Calculated properties

- Cmcm NbB(111)/P63mc InN(10-10) interface: r2SCAN+rVV10 shortest film–substrate distance 1.43 angstrom, interface dipole Δ -0.47 eV